Calculated properties

compound, symmetry, system, theory, remark, ε(0)
CdZnS2, P3m1, -1% biaxial strain in the (0001) plane, PBEsol, doubtful, 9.3
BeZn3S4, R3m, -, PBEsol, -, 8.7